wurtzite AlN in P63mc, Si on Al's site next to a vacancy of Al, net spin 1 μB at charge -1 and 0 μB at charge -2, in a metastable form at charge -1; HISS (remark: such values missed their lab check); relaxation energy (charge -1, from the geometry of charge -2): 0.90 eV; Huang Rhys factor (charge -1, from the geometry of charge -2): 14; effective phonon energy (charge -1, along the -1/-2 configuration coordinate): 58 meV; relaxation energy (charge -2, from the geometry of charge -1): 0.94 eV; Huang Rhys factor (charge -2, from the geometry of charge -1): 14; effective phonon energy (charge -2, along the -1/-2 configuration coordinate): 62 meV
amorphous Ga-Zn-O with Ga:Zn = 1:2, O atom (bonded to 1 Ga and 2 Zn; 2.64 Å from the defect) at an O vacancy holding one H (charge +1; as H on metal; the missing O was bonded to 1 Ga and 2 Zn; nearest metals Ga at 1.7 Å, Zn at 2.0 Å, Zn at 2.1 Å, Ga at 3.0 Å and Zn at 3.4 Å); r2SCAN meta-GGA (remark: such values missed their lab check; a learned potential made the glass; the sign means little, as η is near 1); quadrupole coupling C_Q of ¹⁷O: 3.74 MHz; field-gradient asymmetry η: 0.99
clean W(110) surface, band of the C-O stretch of CO bonded to Mo (the highest in wavenumber of 3 such; one mode per cell) at the reacting site after the step Mo(CO)6 → Mo(CO)5* + CO*, supercell cross-section 1.1 nm²; r2SCAN+rVV10 (remark: such values missed their lab check in r2SCAN+rVV10; the product may have lower forms); harmonic wavenumber: 2102 cm-1
4H-silicon carbide, C-site H (HC), 4H structure, H off-center at the quasicubic C site, 1×10²⁰ defects per cm³ in the -1 charge state, ignoring scattering by free carriers; r2SCAN + T-matrix and Boltzmann transport (remark: this method missed its lab check on dopants that give free carriers; rough, as a distortion around the defect is nearly unstable); mean phonon-defect scattering rate from the mass change alone (2 THz): 0.010 ns⁻¹; mean phonon-defect scattering rate from the mass change alone (3 THz): 0.051 ns⁻¹; mean phonon-defect scattering rate from the mass change alone (4 THz): 0.16 ns⁻¹; mean phonon-defect scattering rate from the mass change alone (6 THz): 0.79 ns⁻¹; mean phonon-defect scattering rate from the mass change alone (8 THz): 2.6 ns⁻¹; mean phonon-defect scattering rate from the mass change alone (12 THz): 5.8 ns⁻¹
NiCl₂(10-14) with one added NiCl₂ unit, reaction NiH2* → NiH2(g) at the added Ni atom (originally bonded to 4 Cl), 1.44 nm^2 surface supercell; rev-vdW-DF2//r2SCAN+rVV10 (remark: not checked against measurements; a state may be metastable; another spin state is close in energy; its electronic state is in doubt); desorption energy of the etch product: 2.23 eV
Ru(CO)4 adsorbed on Ru/Si-terminated CsCl-type RuSi(110) precovered with 6.2 CH3 per nm², cell cross-section 0.97 nm^2; RPBE//rev-vdW-DF2 (remark: the same calculation in rev-vdW-DF2 missed its lab check on clean surfaces; the surface itself rearranges; an adsorbed state may be short-lived); adsorption energy (negative if bound): -0.02 eV
(100) germanium with a 2×1 dimer reconstruction and every dimer atom singly H-terminated, etch step (*Ge)2(*GeH)Ge(OH) + H2O(g) + NH3(g) → (*Ge)(*GeH)Ge(OH)2 + *GeH + NH3(g) (H2O breaking the Ge-Ge back bond, with NH3 as the proton's relay), supercell cross-section 1.28 nm²; HSE06-D3(BJ)//r2SCAN+rVV10 with a ωB97M-V cluster correction (remark: not checked against measurements); co-adsorption energy of both molecules before reaction (negative if bound): -0.98 eV; reaction energy (from the separated reactants to the separated products): 0.45 eV; reaction energy (from the separated reactants to the adsorbed products, before desorption): 0.03 eV; desorption energy of the gaseous product: 0.42 eV
α-cristobalite SiO2(101) with 4.9 single silanols per nm², reaction O-Ni(acac)* + N2H4 → O-Ni(NHNH2)* + Hacac (co-reactant's ligand exchange; following O-H* + Ni(acac)2 → O-Ni(acac)* + Hacac; the grafted Ni is bonded to one O and one OH of the surface), 1.63 nm² cell; transition-state theory on RPBE//r2SCAN+rVV10 (remark: r2SCAN+rVV10 missed its lab check on barriers; a spin crossing wasn't calculated; this method's largest rise lies between other states); log10 of the rate constant of crossing the barrier in s⁻¹ (from the adsorbed state, 300 °C): 5.3; log10 of the rate constant of crossing the barrier in s⁻¹ (from the adsorbed state, 400 °C): 6.5
amorphous In-Ga-Zn oxide (In:Ga:Zn = 2:1:1), O atom (bonded to 2 In, 1 Ga and 1 Zn; 3.30 Å from the defect) at an O vacancy holding two H (charge 0; as two H on metals; the missing O was bonded to 1 In, 2 Ga and 1 Zn; nearest metals Ga at 1.7 Å, Zn at 1.8 Å, In at 2.2 Å, Ga at 3.1 Å and In at 3.7 Å); r2SCAN meta-GGA (remark: such values missed their lab check; a learned potential made the glass); quadrupole coupling C_Q of ¹⁷O: 2.27 MHz; field-gradient asymmetry η: 0.55
amorphous oxide with a metal composition of In:Ga:Zn = 3:1:1, O atom (neighbours Ga at 1.91 Å (which has 5 O), In at 2.07 Å (5 O), In at 2.15 Å (6 O)), non-defective cell, melt-quench realization 5; HSE06 ΔSCF on r2SCAN geometries (remark: not checked against measurements; a learned potential made the glass); core-level O 1s binding-energy shift (relative to its element's mean in the defect-free film): -0.30 eV
amorphous In-Ga-O with In:Ga = 1:5, O atom (bonded to 2 In and 2 Ga; 3.89 Å from the defect) at interstitial H (charge +1; as a hydroxyl; nearest metals Ga at 2.3 Å, Ga at 2.5 Å, In at 2.8 Å, Ga at 2.8 Å and In at 3.3 Å); r2SCAN meta-GGA (remark: not checked against measurements; a learned potential made the glass; includes a lasting rearrangement of the glass; without the cell's charged background, about 0.2 eV higher per unit of positive charge; with the core hole its sign may differ); initial-state O 1s binding-energy shift (relative to its element's mean in the defect-free film): 0.39 eV; initial-state O 1s binding-energy shift (relative to the same atom without the defect): 0.41 eV
amorphous In-Zn oxide (In:Zn = 1:5), Zn atom (bonded to 4 O; 2.46 Å from the defect) at interstitial H (charge +1; as a hydroxyl; nearest metals Zn at 2.4 Å, Zn at 2.4 Å, Zn at 2.5 Å, In at 2.7 Å and Zn at 2.7 Å); HSE06 on r2SCAN geometries (remark: such values missed their lab check; a learned potential made the glass); quadrupole coupling C_Q of ⁶⁷Zn: -14.0 MHz
Ti replacing W at the coincidence heterointerface of the tetragonal polymorph of WSi₂, (110) face, and the N-terminated (111) face of TiN, 1 solute per 0.71 nm², 4:9 surface unit cell match, twist angle 0.2°, TiN strain 1.2% and 0.4%; RPBE (remark: not checked against measurements; an idealized interface, with no sites tried inside the TiN); segregation energy from a substitutional site in bulk WSi2 (negative if bound) (most stable site): -1.96 eV
H-Si(110) surface with each top Si atom singly terminated, etch step (*Si)(*SiH)2Si• + CH3F(g) → (*Si)(*SiH)2SiF + CH3(g) (the dangling bond taking F from CH3F), supercell cross-section 1.25 nm²; r2SCAN+rVV10 (remark: its k-points omit Γ, so the gap may be too wide); lowest unoccupied level of the slab (after the step, with any gaseous product gone, relative to vacuum): -3.37 eV
Ru(0001)-p(2×2)-O (θ = 1/4, hcp sites), C atom (in a molecule with no bond to the surface; bonded to 3 H and C) of intact adsorbed SiMe3(OEt), adsorbed at a surface density of 0.99 × 10¹⁴ per cm²; RPBE ΔSCF on r2SCAN+rVV10 geometries (remark: not checked against measurements); core-level C 1s binding-energy shift (relative to C bonded to 3 H and C in gaseous SiMe3(OEt), after adding the adsorbate-free surface's work function): -1.07 eV
initially bare hexagonal La₂O₃(0001) after adsorption of 7.5 HCl per nm², 1.20 nm^2 surface supercell; r2SCAN+rVV10 (remark: a rebuilt layer, which a real surface needn't reach); mean Bader charge (added H bonded to 1 O): 0.57 e; mean H-O bond length (added H bonded to 1 O): 0.972 Å
the reaction Me-amd* + O* → CH3NC(CH3)NCH2* + OH* on Cu(111), Me-amd: N,N'-dimethylacetamidinate; rev-vdW-DF2 (remark: this method missed its lab check); activation barrier from the separately adsorbed reactants: 0.86 eV
HCN* → CN* + H* step on an Ir(111) surface pre-dosed with 6.8 CN per nm², cell cross-section 1.03 nm^2; rev-vdW-DF2 (remark: the barrier may be too high, as the path starts above the reactants' lowest state; the layer rearranges into a higher form than its reference, and a lower one may exist; the search may have missed a lower arrangement of the layer); C-H distance in the transition state (breaking bond): 1.18 Å; magnitude of the transition state's imaginary frequency (rigid slab): 192 cm-1; net Bader charge on the adsorbate in the transition state: -0.01 e; zero-point correction to the forward barrier: -0.12 eV
GeO₂/Ge(111) interface, Ge atom (bonded to 3 Ge at 2.48 to 2.50 Å; 0.0 Å from the defect's centre; 0.5 Å into the Ge from the interface) at a Ge dangling bond (backed by three Ge) (charge -1; 0.5 Å into the Ge from the interface) in a stack; HSE06 ΔSCF (remark: atoms' shifts narrowly missed their lab check; one small model of the interface); core-level Ge 2p binding-energy shift (relative to the mean line inside the Ge without the defect): -1.17 eV
BN in F-43m, C on B's site next to C on B's site, charge 0, atom: N with 3 B at 1.48 to 1.49 Å, 2.3 Å from the defect; PBEsol ΔSCF on r2SCAN geometries (remark: such values missed their lab check); core-level N 1s binding-energy shift (relative to the perfect crystal): -2.06 eV
InGaZnO₄ (IGZO) in P2/m, complex of an interstitial H atom and interstitial O (Hᵢ–Oᵢ), cation-ordered structure, total magnetic moment 1 μB for q = 0 and 0 μB for q = -1; HSE06 hybrid DFT (remark: one charge is never the lowest (negative U); the carrier moves to other atoms on the way, and a lower barrier may exist; such barriers missed their lab check, and real ones can be far lower); classical capture barrier from the configuration-coordinate curves (hole capture at charge -1): 0.13 eV; Marcus capture barrier (hole capture at charge -1): 0.00 eV
Pt(MeCp)Me3 adsorbed on aminated monoclinic HfO2(001), with 3.8 bridging NH2 and 3.8 bridging OH per nm², molecular adsorption, coverage 0.95 nm⁻²; r2SCAN+rVV10 (remark: not checked against measurements; the surface is metastable, as it has a lower form); adsorption energy (negative if bound): -0.71 eV
SiH₃N(CH₃)₂ adsorbed on Si-terminated Mo₃Si(110) precovered with 16.3 O per nm², cell cross-section 1.35 nm^2; rev-vdW-DF2 (remark: this method missed its lab check on clean surfaces; the surface itself rearranges; the layer rearranges into a lower form than its reference; it may split as it lands; the search may have missed a lower arrangement of the layer; may include a further rebuilding of the surface; it binds differently on the clean surface); change in adsorption energy from the clean surface (positive if weaker): 0.04 eV
the gas-phase protolysis SnH(CH3)3 + H2 → SnH2(CH3)2 + CH4; transition-state theory with Eckart tunneling on r2SCAN-D4//ωB97X-D3(BJ) (remark: the same calculation in ωB97M-V missed its lab check on rates); log10 of the rate constant in cm³ molecule⁻¹ s⁻¹ (100 °C, high-pressure limit): -45.5; log10 of the rate constant in cm³ molecule⁻¹ s⁻¹ (200 °C, high-pressure limit): -39.2; log10 of the rate constant in cm³ molecule⁻¹ s⁻¹ (300 °C, high-pressure limit): -34.6; log10 of the rate constant in cm³ molecule⁻¹ s⁻¹ (400 °C, high-pressure limit): -31.3
e + Cr(CO)₅(OH₂) → CO + Cr(CO)₄(OH₂)+ + 2e (dissociative ionization, gas phase); B2GP-PLYP-D3(BJ)//ωB97X-D3(BJ) (remark: not checked against measurements; the double hybrid and the other functionals disagree; a ground state's spin is unsure; spin-contaminated); thermochemical threshold energy at 0 K: 9.91 eV
CuAl2 in I4/mcm, Bi on Cu's site, rich limits set by the pure elements or spontaneous vacancies, ignoring other compounds; PBEsol on r2SCAN geometries (remark: not checked against measurements); solution energy (Cu-rich, Bi from bulk Bi): 3.24 eV; solution energy (Al-rich, Bi from bulk Bi): 2.71 eV
freestanding (110)-oriented rutile GeO₂ (P42/mnm) film 6 cation layers thick, 2×1 in-plane supercell, bare slab, 2 Y replacing Ge plus 1 O vacancy in a 36 Å² cell, dopants in the film's middle layers; r2SCAN+rVV10 (remark: not checked against measurements; the k-mesh can miss a band edge); ionisation energy (face with the higher vacuum level): 8.22 eV; ionisation energy (face with the lower vacuum level): 7.77 eV; electron affinity (face with the higher vacuum level): 6.30 eV; electron affinity (face with the lower vacuum level): 5.84 eV; computed band gap (counting any surface states): 1.9 eV
cubic boron arsenide, complex of an As-on-B antisite and a B vacancy defect (AsB–VB), net charge -1 e; r2SCAN meta-GGA (remark: such values missed their lab check, which had only other elements; one k-point can split like atoms by about 0.3 eV); initial-state B 1s binding-energy shift from the perfect crystal (mean over 2 atoms 2.9 Å from the defect's centre): -0.48 eV; initial-state B 1s binding-energy shift from the perfect crystal (mean over 2 atoms 3.0 Å from the defect's centre): -0.44 eV; initial-state B 1s binding-energy shift from the perfect crystal (mean over 2 atoms 3.8 Å from the defect's centre): -0.68 eV; initial-state B 1s binding-energy shift from the perfect crystal (mean over 2 atoms 4.5 Å from the defect's centre, the lower in value of 2 sorts there): -0.67 eV; initial-state B 1s binding-energy shift from the perfect crystal (one atom 4.5 Å from the defect's centre, the higher in value of 2 sorts there): -0.03 eV; initial-state B 1s binding-energy shift from the perfect crystal (one atom 5.0 Å from the defect's centre): -0.37 eV
gaseous NiF(dmap), name: (1-dimethylamino-2-propoxo)fluoronickel; binary-encounter-Bethe (BEB) theory on G0W0 levels//ωB97X-D3(BJ) (remark: not checked against measurements); electron-impact ionization rate coefficient (Maxwellian electrons, kT = 2 eV): 3.5e-16 m³/s; electron-impact ionization rate coefficient (Maxwellian electrons, kT = 3 eV): 3.1e-15 m³/s; electron-impact ionization rate coefficient (Maxwellian electrons, kT = 5 eV): 2.2e-14 m³/s; electron-impact ionization rate coefficient (Maxwellian electrons, kT = 10 eV): 1.3e-13 m³/s
reaction Co(iPr-amd)2* → Co(CH3CH(CH2)NC(CH3)NCH(CH3)CH3)(iPr-amd)* + H* on Co/Si-terminated CoSi(100) precovered with 14.1 Si per nm², 1.56 nm² cell, iPr-amd: N,N'-diisopropylacetamidinate; harmonic transition-state theory on RPBE//rev-vdW-DF2 (remark: the surface itself rearranges; DFT didn't follow the whole path; may be too fast, as any rise to the separated fragments isn't counted; may be bound too weakly, as this method favours another spin; the reactant is unbound in this method, so this means little); log10 of the forward rate constant in s⁻¹ (200 °C): -9.7; log10 of the forward rate constant in s⁻¹ (300 °C): -5.8; log10 of the forward rate constant in s⁻¹ (400 °C): -3.0
Hf(NH₂)I₃* + H* → Hf(NH₂)I₂* + HI* step on the (100) surface of HfN with mixed Hf/N termination; rev-vdW-DF2 (remark: this method missed its lab check; freeing the products takes more than this barrier; a reactant or product has no intact minimum); activation barrier from the separately adsorbed reactants: 2.72 eV
(111)-oriented SrZrO₃/BaZrO₃ perovskite superlattice, 1 and 1 cation planes in turn, stress-free, space group Pmn21, pseudocubic axes a ≤ b ≤ c; DFT (PBEsol) (remark: not checked against measurements); mean polar displacement of Zr along a: 0.000 Å; mean polar displacement of Zr along b: 0.011 Å; mean polar displacement of Zr along c: 0.011 Å